{"compound": "TiNiSi-type NbOsSi(111) surface", "method": "DFT-r2SCAN", "surface energy [J/m2]": 2.48}